{"formula": "Hg2ZnS3", "sg": "Cmc21, no. 36", "xc": "r2SCAN+rVV10", "r2SCAN phonon thermal conductivity in the a direction at 300 K from Boltzmann transport theory [W/m-K]": 0.56, "b-axis lattice thermal conductivity at 300 K from the Boltzmann transport equation with r2SCAN [W/m-K]": 0.59, "r2SCAN BTE lattice thermal conductivity along c at 300 K [W/m-K]": 0.88, "phonon mean-free-path at a normalised accumulated thermal conductivity of 0.5 at 300 K (Peierls–Boltzmann equation, r²SCAN) [nm]": 13.9, "r2SCAN-BTE orientationally averaged lattice thermal conductivity at 300 K in the isotopically pure limit [W/m-K]": 0.68, "relative weight of four-phonon processes in the scattering of heat-conducting phonons at 300 K (r2SCAN Boltzmann transport) [%]": 37.7}
{"formula": "SrPdTeO6", "sg": "P312, no. 149", "xc": "r2SCAN+rVV10", "r2SCAN phonon thermal conductivity in the a direction at 300 K from Boltzmann transport theory [W/m-K]": 12.34, "b-axis lattice thermal conductivity at 300 K from the Boltzmann transport equation with r2SCAN [W/m-K]": 12.34, "r2SCAN BTE lattice thermal conductivity along c at 300 K [W/m-K]": 5.05, "phonon mean-free-path at a normalised accumulated thermal conductivity of 0.5 at 300 K (Peierls–Boltzmann equation, r²SCAN) [nm]": 34.4, "r2SCAN-BTE orientationally averaged lattice thermal conductivity at 300 K in the isotopically pure limit [W/m-K]": 10.06, "relative weight of four-phonon processes in the scattering of heat-conducting phonons at 300 K (r2SCAN Boltzmann transport) [%]": 4.0}
{"formula": "ordered Ba0.5Sr0.5Y2O4", "sg": "Pmc21, no. 26", "xc": "r²SCAN", "r2SCAN phonon thermal conductivity in the a direction at 300 K from Boltzmann transport theory [W/m-K]": 6.50, "b-axis lattice thermal conductivity at 300 K from the Boltzmann transport equation with r2SCAN [W/m-K]": 2.28, "r2SCAN BTE lattice thermal conductivity along c at 300 K [W/m-K]": 2.64, "phonon mean-free-path at a normalised accumulated thermal conductivity of 0.5 at 300 K (Peierls–Boltzmann equation, r²SCAN) [nm]": 23.3, "r2SCAN-BTE orientationally averaged lattice thermal conductivity at 300 K in the isotopically pure limit [W/m-K]": 3.81, "relative weight of four-phonon processes in the scattering of heat-conducting phonons at 300 K (r2SCAN Boltzmann transport) [%]": 11.9}
{"formula": "orthorhombic ZnSiN2", "sg": "Pna21, no. 33", "xc": "r²SCAN", "r2SCAN phonon thermal conductivity in the a direction at 300 K from Boltzmann transport theory [W/m-K]": 50.80, "b-axis lattice thermal conductivity at 300 K from the Boltzmann transport equation with r2SCAN [W/m-K]": 52.64, "r2SCAN BTE lattice thermal conductivity along c at 300 K [W/m-K]": 59.99, "phonon mean-free-path at a normalised accumulated thermal conductivity of 0.5 at 300 K (Peierls–Boltzmann equation, r²SCAN) [nm]": 712.3, "r2SCAN-BTE orientationally averaged lattice thermal conductivity at 300 K in the isotopically pure limit [W/m-K]": 56.33, "relative weight of four-phonon processes in the scattering of heat-conducting phonons at 300 K (r2SCAN Boltzmann transport) [%]": 3.4}
{"formula": "brizziite (NaSbO3)", "xc": "r²SCAN", "r2SCAN phonon thermal conductivity in the a direction at 300 K from Boltzmann transport theory [W/m-K]": 11.90, "b-axis lattice thermal conductivity at 300 K from the Boltzmann transport equation with r2SCAN [W/m-K]": 11.90, "r2SCAN BTE lattice thermal conductivity along c at 300 K [W/m-K]": 3.09, "phonon mean-free-path at a normalised accumulated thermal conductivity of 0.5 at 300 K (Peierls–Boltzmann equation, r²SCAN) [nm]": 40.8, "r2SCAN-BTE orientationally averaged lattice thermal conductivity at 300 K in the isotopically pure limit [W/m-K]": 8.99, "relative weight of four-phonon processes in the scattering of heat-conducting phonons at 300 K (r2SCAN Boltzmann transport) [%]": 7.5}
{"formula": "Gd3As2Te", "sg": "P-3m1, no. 164", "xc": "r²SCAN", "remark": "without scattering by electrons or spins; metallic, and in good metals electrons carry most of the heat; the lattice part leaves out scattering by electrons, so may be too high", "r2SCAN phonon thermal conductivity in the a direction at 300 K from Boltzmann transport theory [W/m-K]": 11.88, "b-axis lattice thermal conductivity at 300 K from the Boltzmann transport equation with r2SCAN [W/m-K]": 11.88, "r2SCAN BTE lattice thermal conductivity along c at 300 K [W/m-K]": 11.05, "r2SCAN-BTE orientationally averaged lattice thermal conductivity at 300 K in the isotopically pure limit [W/m-K]": 12.14, "phonon thermal conductivity κph in the direction where it is highest, from the Boltzmann equation with r2SCAN at 300 K [W/m-K]": 11.88}
{"formula": "HgGa4As4Se", "sg": "R3m", "xc": "r²SCAN", "r2SCAN phonon thermal conductivity in the a direction at 300 K from Boltzmann transport theory [W/m-K]": 5.52, "b-axis lattice thermal conductivity at 300 K from the Boltzmann transport equation with r2SCAN [W/m-K]": 5.52, "r2SCAN BTE lattice thermal conductivity along c at 300 K [W/m-K]": 1.07, "phonon mean-free-path at a normalised accumulated thermal conductivity of 0.5 at 300 K (Peierls–Boltzmann equation, r²SCAN) [nm]": 19.5, "r2SCAN-BTE orientationally averaged lattice thermal conductivity at 300 K in the isotopically pure limit [W/m-K]": 4.10, "relative weight of four-phonon processes in the scattering of heat-conducting phonons at 300 K (r2SCAN Boltzmann transport) [%]": 18.9}
{"formula": "double perovskite Ba2ScNbO6", "sg": "Fm-3m, no. 225", "xc": "r²SCAN", "r2SCAN phonon thermal conductivity in the a direction at 300 K from Boltzmann transport theory [W/m-K]": 6.96, "b-axis lattice thermal conductivity at 300 K from the Boltzmann transport equation with r2SCAN [W/m-K]": 6.96, "r2SCAN BTE lattice thermal conductivity along c at 300 K [W/m-K]": 6.96, "phonon mean-free-path at a normalised accumulated thermal conductivity of 0.5 at 300 K (Peierls–Boltzmann equation, r²SCAN) [nm]": 14.6, "r2SCAN-BTE orientationally averaged lattice thermal conductivity at 300 K in the isotopically pure limit [W/m-K]": 6.98, "relative weight of four-phonon processes in the scattering of heat-conducting phonons at 300 K (r2SCAN Boltzmann transport) [%]": 8.0}
{"formula": "grattarolaite (Fe3O3(PO4))", "sg": "R3m, no. 160", "xc": "r²SCAN", "remark": "without scattering by spins", "r2SCAN phonon thermal conductivity in the a direction at 300 K from Boltzmann transport theory [W/m-K]": 4.36, "b-axis lattice thermal conductivity at 300 K from the Boltzmann transport equation with r2SCAN [W/m-K]": 4.36, "r2SCAN BTE lattice thermal conductivity along c at 300 K [W/m-K]": 4.40, "r2SCAN-BTE orientationally averaged lattice thermal conductivity at 300 K in the isotopically pure limit [W/m-K]": 4.38, "phonon thermal conductivity κph in the direction where it is highest, from the Boltzmann equation with r2SCAN at 300 K [W/m-K]": 4.40}
{"formula": "CaTi2SnO6", "sg": "Amm2, no. 38", "xc": "r²SCAN", "r2SCAN phonon thermal conductivity in the a direction at 300 K from Boltzmann transport theory [W/m-K]": 6.79, "b-axis lattice thermal conductivity at 300 K from the Boltzmann transport equation with r2SCAN [W/m-K]": 5.47, "r2SCAN BTE lattice thermal conductivity along c at 300 K [W/m-K]": 3.36, "phonon mean-free-path at a normalised accumulated thermal conductivity of 0.5 at 300 K (Peierls–Boltzmann equation, r²SCAN) [nm]": 21.3, "r2SCAN-BTE orientationally averaged lattice thermal conductivity at 300 K in the isotopically pure limit [W/m-K]": 5.25, "relative weight of four-phonon processes in the scattering of heat-conducting phonons at 300 K (r2SCAN Boltzmann transport) [%]": 5.4}
{"formula": "Mg2ZnTe2S", "sg": "Cmc21", "xc": "r²SCAN", "r2SCAN phonon thermal conductivity in the a direction at 300 K from Boltzmann transport theory [W/m-K]": 6.38, "b-axis lattice thermal conductivity at 300 K from the Boltzmann transport equation with r2SCAN [W/m-K]": 7.02, "r2SCAN BTE lattice thermal conductivity along c at 300 K [W/m-K]": 7.23, "phonon mean-free-path at a normalised accumulated thermal conductivity of 0.5 at 300 K (Peierls–Boltzmann equation, r²SCAN) [nm]": 153.8, "r2SCAN-BTE orientationally averaged lattice thermal conductivity at 300 K in the isotopically pure limit [W/m-K]": 7.11, "relative weight of four-phonon processes in the scattering of heat-conducting phonons at 300 K (r2SCAN Boltzmann transport) [%]": 14.2}
{"formula": "Ca3TeO6", "sg": "R-3, no. 148", "xc": "r²SCAN", "r2SCAN phonon thermal conductivity in the a direction at 300 K from Boltzmann transport theory [W/m-K]": 9.14, "b-axis lattice thermal conductivity at 300 K from the Boltzmann transport equation with r2SCAN [W/m-K]": 9.14, "r2SCAN BTE lattice thermal conductivity along c at 300 K [W/m-K]": 8.50, "phonon mean-free-path at a normalised accumulated thermal conductivity of 0.5 at 300 K (Peierls–Boltzmann equation, r²SCAN) [nm]": 61.5, "r2SCAN-BTE orientationally averaged lattice thermal conductivity at 300 K in the isotopically pure limit [W/m-K]": 9.00, "relative weight of four-phonon processes in the scattering of heat-conducting phonons at 300 K (r2SCAN Boltzmann transport) [%]": 2.8}
{"formula": "ScAl3N4", "sg": "Cm", "xc": "r²SCAN", "r2SCAN phonon thermal conductivity in the a direction at 300 K from Boltzmann transport theory [W/m-K]": 77.49, "b-axis lattice thermal conductivity at 300 K from the Boltzmann transport equation with r2SCAN [W/m-K]": 108.78, "r2SCAN BTE lattice thermal conductivity along c at 300 K [W/m-K]": 74.80, "phonon mean-free-path at a normalised accumulated thermal conductivity of 0.5 at 300 K (Peierls–Boltzmann equation, r²SCAN) [nm]": 134.6, "r2SCAN-BTE orientationally averaged lattice thermal conductivity at 300 K in the isotopically pure limit [W/m-K]": 86.44, "relative weight of four-phonon processes in the scattering of heat-conducting phonons at 300 K (r2SCAN Boltzmann transport) [%]": 2.0}
{"formula": "MnCr2S4", "sg": "C2/m, no. 12", "xc": "r²SCAN", "remark": "without scattering by spins", "r2SCAN phonon thermal conductivity in the a direction at 300 K from Boltzmann transport theory [W/m-K]": 4.08, "b-axis lattice thermal conductivity at 300 K from the Boltzmann transport equation with r2SCAN [W/m-K]": 8.65, "r2SCAN BTE lattice thermal conductivity along c at 300 K [W/m-K]": 5.37, "r2SCAN-BTE orientationally averaged lattice thermal conductivity at 300 K in the isotopically pure limit [W/m-K]": 5.88, "phonon thermal conductivity κph in the direction where it is highest, from the Boltzmann equation with r2SCAN at 300 K [W/m-K]": 8.65}
{"formula": "K2CuNbSe4", "sg": "Fddd, no. 70", "xc": "r²SCAN", "r2SCAN phonon thermal conductivity in the a direction at 300 K from Boltzmann transport theory [W/m-K]": 0.85, "b-axis lattice thermal conductivity at 300 K from the Boltzmann transport equation with r2SCAN [W/m-K]": 0.35, "r2SCAN BTE lattice thermal conductivity along c at 300 K [W/m-K]": 0.26, "phonon mean-free-path at a normalised accumulated thermal conductivity of 0.5 at 300 K (Peierls–Boltzmann equation, r²SCAN) [nm]": 4.4, "r2SCAN-BTE orientationally averaged lattice thermal conductivity at 300 K in the isotopically pure limit [W/m-K]": 0.49, "relative weight of four-phonon processes in the scattering of heat-conducting phonons at 300 K (r2SCAN Boltzmann transport) [%]": 24.0}
{"formula": "Cu2MgSiTe4", "sg": "I-42m, no. 121", "xc": "r2SCAN+rVV10", "r2SCAN phonon thermal conductivity in the a direction at 300 K from Boltzmann transport theory [W/m-K]": 6.52, "b-axis lattice thermal conductivity at 300 K from the Boltzmann transport equation with r2SCAN [W/m-K]": 6.52, "r2SCAN BTE lattice thermal conductivity along c at 300 K [W/m-K]": 5.19, "phonon mean-free-path at a normalised accumulated thermal conductivity of 0.5 at 300 K (Peierls–Boltzmann equation, r²SCAN) [nm]": 104.3, "r2SCAN-BTE orientationally averaged lattice thermal conductivity at 300 K in the isotopically pure limit [W/m-K]": 6.19, "relative weight of four-phonon processes in the scattering of heat-conducting phonons at 300 K (r2SCAN Boltzmann transport) [%]": 17.9}
{"formula": "LiGaPo2", "sg": "I-42d, no. 122", "xc": "r2SCAN+rVV10", "r2SCAN phonon thermal conductivity in the a direction at 300 K from Boltzmann transport theory [W/m-K]": 1.86, "b-axis lattice thermal conductivity at 300 K from the Boltzmann transport equation with r2SCAN [W/m-K]": 1.86, "r2SCAN BTE lattice thermal conductivity along c at 300 K [W/m-K]": 2.10, "phonon mean-free-path at a normalised accumulated thermal conductivity of 0.5 at 300 K (Peierls–Boltzmann equation, r²SCAN) [nm]": 26.6, "r2SCAN-BTE orientationally averaged lattice thermal conductivity at 300 K in the isotopically pure limit [W/m-K]": 1.95, "relative weight of four-phonon processes in the scattering of heat-conducting phonons at 300 K (r2SCAN Boltzmann transport) [%]": 22.8}
{"formula": "La2C2Te", "sg": "C2/c, no. 15", "xc": "r²SCAN", "remark": "without scattering by electrons; metallic, and in good metals electrons carry most of the heat; the lattice part leaves out scattering by electrons, so may be too high", "r2SCAN phonon thermal conductivity in the a direction at 300 K from Boltzmann transport theory [W/m-K]": 4.53, "b-axis lattice thermal conductivity at 300 K from the Boltzmann transport equation with r2SCAN [W/m-K]": 2.50, "r2SCAN BTE lattice thermal conductivity along c at 300 K [W/m-K]": 2.82, "r2SCAN-BTE orientationally averaged lattice thermal conductivity at 300 K in the isotopically pure limit [W/m-K]": 3.34, "phonon thermal conductivity κph in the direction where it is highest, from the Boltzmann equation with r2SCAN at 300 K [W/m-K]": 4.56}
{"formula": "CdGaAsS", "sg": "R3m", "xc": "r²SCAN", "r2SCAN phonon thermal conductivity in the a direction at 300 K from Boltzmann transport theory [W/m-K]": 14.61, "b-axis lattice thermal conductivity at 300 K from the Boltzmann transport equation with r2SCAN [W/m-K]": 14.61, "r2SCAN BTE lattice thermal conductivity along c at 300 K [W/m-K]": 12.09, "phonon mean-free-path at a normalised accumulated thermal conductivity of 0.5 at 300 K (Peierls–Boltzmann equation, r²SCAN) [nm]": 108.2, "r2SCAN-BTE orientationally averaged lattice thermal conductivity at 300 K in the isotopically pure limit [W/m-K]": 14.23, "relative weight of four-phonon processes in the scattering of heat-conducting phonons at 300 K (r2SCAN Boltzmann transport) [%]": 15.6}
{"formula": "Cu2CdSiTe2S2", "sg": "C2, no. 5", "xc": "r²SCAN", "r2SCAN phonon thermal conductivity in the a direction at 300 K from Boltzmann transport theory [W/m-K]": 3.61, "b-axis lattice thermal conductivity at 300 K from the Boltzmann transport equation with r2SCAN [W/m-K]": 3.91, "r2SCAN BTE lattice thermal conductivity along c at 300 K [W/m-K]": 3.87, "phonon mean-free-path at a normalised accumulated thermal conductivity of 0.5 at 300 K (Peierls–Boltzmann equation, r²SCAN) [nm]": 136.1, "r2SCAN-BTE orientationally averaged lattice thermal conductivity at 300 K in the isotopically pure limit [W/m-K]": 3.80, "relative weight of four-phonon processes in the scattering of heat-conducting phonons at 300 K (r2SCAN Boltzmann transport) [%]": 13.2}
{"formula": "MgPdTe", "sg": "F-43m, no. 216", "xc": "r2SCAN+rVV10", "remark": "without scattering by electrons; metallic, and in good metals electrons carry most of the heat; the lattice part leaves out scattering by electrons, so may be too high", "r2SCAN phonon thermal conductivity in the a direction at 300 K from Boltzmann transport theory [W/m-K]": 5.41, "b-axis lattice thermal conductivity at 300 K from the Boltzmann transport equation with r2SCAN [W/m-K]": 5.41, "r2SCAN BTE lattice thermal conductivity along c at 300 K [W/m-K]": 5.41, "r2SCAN-BTE orientationally averaged lattice thermal conductivity at 300 K in the isotopically pure limit [W/m-K]": 5.50, "phonon thermal conductivity κph in the direction where it is highest, from the Boltzmann equation with r2SCAN at 300 K [W/m-K]": 5.41}
{"formula": "MgGa2SnN4", "sg": "I-42m, no. 121", "xc": "r²SCAN", "r2SCAN phonon thermal conductivity in the a direction at 300 K from Boltzmann transport theory [W/m-K]": 67.44, "b-axis lattice thermal conductivity at 300 K from the Boltzmann transport equation with r2SCAN [W/m-K]": 67.44, "r2SCAN BTE lattice thermal conductivity along c at 300 K [W/m-K]": 69.81, "phonon mean-free-path at a normalised accumulated thermal conductivity of 0.5 at 300 K (Peierls–Boltzmann equation, r²SCAN) [nm]": 321.1, "r2SCAN-BTE orientationally averaged lattice thermal conductivity at 300 K in the isotopically pure limit [W/m-K]": 75.74, "relative weight of four-phonon processes in the scattering of heat-conducting phonons at 300 K (r2SCAN Boltzmann transport) [%]": 2.6}
{"formula": "SmScO3", "sg": "Pnma, no. 62", "xc": "r²SCAN", "r2SCAN phonon thermal conductivity in the a direction at 300 K from Boltzmann transport theory [W/m-K]": 4.52, "b-axis lattice thermal conductivity at 300 K from the Boltzmann transport equation with r2SCAN [W/m-K]": 4.21, "r2SCAN BTE lattice thermal conductivity along c at 300 K [W/m-K]": 5.00, "phonon mean-free-path at a normalised accumulated thermal conductivity of 0.5 at 300 K (Peierls–Boltzmann equation, r²SCAN) [nm]": 65.2, "r2SCAN-BTE orientationally averaged lattice thermal conductivity at 300 K in the isotopically pure limit [W/m-K]": 4.64, "relative weight of four-phonon processes in the scattering of heat-conducting phonons at 300 K (r2SCAN Boltzmann transport) [%]": 11.2}
{"formula": "ordered BeTe0.5S0.5", "sg": "I-42d, no. 122", "xc": "r²SCAN", "r2SCAN phonon thermal conductivity in the a direction at 300 K from Boltzmann transport theory [W/m-K]": 30.81, "b-axis lattice thermal conductivity at 300 K from the Boltzmann transport equation with r2SCAN [W/m-K]": 30.81, "r2SCAN BTE lattice thermal conductivity along c at 300 K [W/m-K]": 34.62, "phonon mean-free-path at a normalised accumulated thermal conductivity of 0.5 at 300 K (Peierls–Boltzmann equation, r²SCAN) [nm]": 360.5, "r2SCAN-BTE orientationally averaged lattice thermal conductivity at 300 K in the isotopically pure limit [W/m-K]": 37.00, "relative weight of four-phonon processes in the scattering of heat-conducting phonons at 300 K (r2SCAN Boltzmann transport) [%]": 3.0}